Crystal  Space group  System  Method  Remark  Specific surface energy [J m⁻²]
MgHg2Te3(010)  No. 9  slab thickness = 13.7 Å  PBEsol+D3(BJ)  doubtful: it includes the strain energy of another functional's geometry  0.5